rev-vdW-DF2//r2SCAN+rVV10 predicts that the reaction Ru(cymene)* + H2 → Ru(H2)* + cymene on amorphous MoO3 with 4.1 OH per nm² (a model of molybdenum's native oxide), carrying the product of Ru(cymene)(chd) → Ru(cymene)* + chd (1.46 nm² cell) (remark: not checked against measurements; a structure isn't fully relaxed; its electronic state is in doubt; one patch of a glass that a learned potential made; the precursor's own reaction is doubtful) has a ΔE_r for non-interacting reactants going to non-interacting products of 1.45 eV. r2SCAN+rVV10 predicts that the reaction MoCl5 → MoCl4* + Cl* at a full inhibitor layer of (dimethylamino)trimethylsilane (bound by SiMe3(NMe2) → SiC5H14N* + ½ H2; 2.2 per nm²), less one molecule per cell, on clean Ru(10-10) (lateral cell area: 0.92 nm²) (remark: r2SCAN+rVV10's magnetism here may be an artefact) has a q_B(reacting Mo, TS) from Bader charge analysis of 1.32 e and a q_B(reacting Cl, TS) from Bader charge analysis of -0.50 e.